With HISS, we obtain for Ba3Co4Rh4Sn8Sr (space group I4mm) a near-Fermi-level density of states (DOS, window half-width ≈ 0.4 eV) of 0.487 states/eV per atom.
Calculations on Sb4SeTe5 (space group Imm2) with DFT-PBEsol yield a mean atomic volume of 30 Å³/atom.
Calculations on a neutral Hg antisite on the Te site (Hg_Te) (next to 1 Hg and 3 Mg) in HgMgTe2 (space group R3m) (28 atoms/cell) with DFT-r2SCAN yield a theoretical maximum bandgap in the neighbourhood of the Fermi energy of 0.834 eV and a theoretical gap between the highest occupied and lowest unoccupied levels of 0.834 eV.
With optB88-vdW, we obtain for a (100)-oriented Co3Ni surface (space group Pmmn) (11.9 Å thick film) a theoretical energy gap of 0.0 eV.